At the r²SCAN level, a Ga atom (bonded to 4 O; 3.86 Å from the defect) at an O vacancy (charge 0; the missing O was bonded to 1 In, 1 Ga and 1 Zn; nearest metals Zn at 2.2 Å, In at 2.2 Å, Ga at 2.6 Å, Zn at 3.2 Å and Zn at 3.3 Å) in amorphous InGaZnO4 of low density (5.53 g/cm³) (remark: such values missed their lab check; a learned potential made the glass; it may ionize in a larger cell) shows a nuclear quadrupole coupling constant C_Q of ⁷¹Ga of 19.4 MHz and an asymmetry parameter η of the electric field gradient tensor of 0.32.